First-principles data

## reaction Al(C2H5)2(Cp)* → Al(C2H5)(Cp)* + C2H5* on Al/Rh-terminated RhAl(110)
RPBE//rev-vdW-DF2 results
activation energy (Ea) relative to the adsorbed reactant state: 0.24 eV
saddle-point energy with respect to the gaseous reactant: -0.22 eV

## the second transition state in the aqueous oxidation of the Si-Si bond of SiH2(OH)-Si(SiH3)(GeH3)2 (a cluster model of SiGe) by H2O2, 3 further explicit waters, etchant at 1 mol/L, multistep oxidation; at this point: 2 H transfers
B3LYP-D4/C-PCM results
interatomic distance r(Si-Si) for the bond to the departing group: 2.396 angstrom
modulus of the imaginary frequency ωi: 485 1/cm

## loss of a C atom from CCCCC* to the Ir(211) surface, leaving CCCC* + C*
optB88-vdW//rev-vdW-DF2 results
remark: the same calculation in rev-vdW-DF2 missed its lab check
activation energy (Ea) relative to the adsorbed reactant state: 1.41 eV

## Si(110), with one H on each top Si atom, etch step I(g) → I (on its neighbour Si), with the surface's Si-Si parted (the first reaction of I• near the Si-Si chain bond of (*Si)(*SiH)2SiI), 1.25 nm² cell
HSE06-D3(BJ)//r²SCAN+rVV10 results
remark: this method missed its lab check on barriers; a barrierless path may exist; another bond may react more easily; semilocal DFT tends to lower or remove radicals' barriers
ΔE‡ relative to the adsorbed state: 0.24 eV
backward reaction barrier: 0.21 eV

## gaseous Ir(NO), name: nitrosyliridium
ωB97X-D3(BJ) results
Hirshfeld atomic charge of Ir: 0.02 e
Hirshfeld charge on the nitrosyl ligand: -0.02 e

## PtAl [P213], interstitial Al
PBEsol + transition-state theory with r²SCAN vibrations results
remark: the same calculation in r2SCAN missed its lab check on diffusion in compounds; its lowest form is Al on Pt's site plus Pt interstitial
log₁₀ of the defect's own diffusivity (cm²/s, not multiplied by defect concentration) at 300 °C: -6.5

## amorphous In-Zn-O with In:Zn = 1:1, Zn atom (bonded to 4 O; 2.32 Å from the defect) at interstitial H (charge +1; as a hydroxyl; nearest metals Zn at 2.3 Å, Zn at 2.5 Å, In at 2.7 Å, Zn at 2.7 Å and In at 2.9 Å)
r2SCAN results
remark: not checked against measurements; a learned potential made the glass; includes a lasting rearrangement of the glass; without the cell's charged background, about 0.2 eV higher per unit of positive charge; with the core hole its sign may differ
Zn 1s XPS binding energy shift (initial-state approximation) referenced to the mean of all Zn sites in the defect-free film: 0.17 eV
Zn 1s binding energy shift without final-state effects, relative to the same atom in the absence of the defect: -0.09 eV

## clean (110) surface of RuAl, C atom (bonded to 2 H and 2 C; C-C 1.50 to 1.52 Å) of intact adsorbed Ru(EtCp)2, adsorption density 1.00 nm⁻²
r²SCAN ΔSCF on r²SCAN+rVV10 geometries results
remark: its lab check passed, but had no case like this; partly dissociated, with a bond stretched by over 18%; at best metastable, as a reacted form is lower
C 1s XPS peak position on a Fermi-referenced binding-energy scale calibrated with one measured line: 285.14 eV

## copper (Cu) [Fm-3m, cubic], atomic oxygen adsorbed on the (100) surface, surface: vicinal (9 -1 1) (no reconstruction), step-edge direction: [011], terrace width: 11.4 Å, coverage: 1 O per 7.6 Å of step, adsorption site: step, coordination: 2 Cu (step edge) + 1 Cu (step foot)
PBEsol results
remark: not checked against measurements; on a coarse k-mesh; may be a saddle
relative energy (lowest-energy step site set to zero): 0.38 eV

## gaseous CoCl2
PBE0-D3(BJ) results
distance from the central Co to the ligand Cl atom: 2.078 angstrom
q_IAO of the central Co: 1.14 e
atoms-in-molecules (AIM) charge of the central Co atom: 1.13 e

## gas-phase ion-pair formation e⁻ + WO2(OH)(OtBu) → WO2(OtBu)⁺ + OH⁻ + e⁻
r²SCAN-D4//ωB97X-D3(BJ) results
remark: not checked against measurements
thermodynamic energy threshold E_thr at 0 K: 11.82 eV

## non-crystalline InGaZnO4 formed by cooling at 270 kelvin per picosecond, Ga atom (neighbours O at 1.77, 1.80, 1.87 and 1.88 Å; nearest metal In at 2.94 Å; 2.42 Å from the defect) at interstitial H (charge +1; as a hydroxyl; nearest metals Ga at 2.4 Å, Ga at 2.6 Å, In at 2.7 Å, In at 2.8 Å and Ga at 2.9 Å)
LAK ΔSCF on r²SCAN geometries results
remark: not checked against measurements; a learned potential made the glass; without the cell's charged background, about 0.2 eV higher per unit of positive charge
Ga 2p core-level shift (CLS) from the mean Ga binding energy in the pristine film: 0.37 eV